Calculated properties

PBEsol gives zinc substituting for magnesium (next to 3 Se and 1 Te) in Mg2Cd4Se3Te3 (space group Cm, #8) (1/6 substitution) a substitution energy E_sub of 1.3 eV.